Calculated properties

Task: estimate the DD-PBE0 on HSE06 geometries result for the tantalum-yttrium pair (Ta_Zr–Y_Zr) in monoclinic ZrO₂ (space group No. 14) (charge -1, spin 1/2, about C1 symmetry, nucleus: Zr with 7 O at 2.01 to 2.31 Å, 3.93 Å from the atom with the most spin) (remark: hardly checked against measurements for such a metal; the isotropic part lacks core polarization).
Answer: ⁹¹Zr anisotropic hyperfine coupling constant b (A∥ = a + 2b) 1.01 MHz